First-principles data

Crystal, System, Method, Remark, Effective coordination number (ECoN) of Ti, Maximum titanium offset with respect to its site in the ideal structure [Å], Average Zn bond length [Å], Shortest Zn bond length [Å], Effective coordination number (ECoN) of Zn, Maximum zinc offset with respect to its site in the ideal structure [Å]
perovskite BaTiO3 with 1 Zn substituting for Ti and 1 O vacancy per 8 formula units, "energetically most favorable arrangement found, stress-free monoclinic cell (Cm)", r²SCAN+rVV10, not checked against measurements, 5.2, 0.19, 2.055, 1.992, 5, 0.13